First-principles data

crystal & symmetry & functional & calculated density [g/cm3] & mean nearest-neighbor separation [Å] & lattice parameter a [Å] & cell parameter along the c axis [Å] & mean distance between the bismuth site and the 6 closest atoms [Å] \\
\hline
Mg₄Bi₂Se & No. 123 & DFT (LDA) & 5.223 & 2.845 & 5.768 & 5.678 & 2.869 \\